DFT results

At the PBE level, trigonal In₇AlN₃Sb₅ (P3m1) shows a theoretical band gap of 0.00 eV.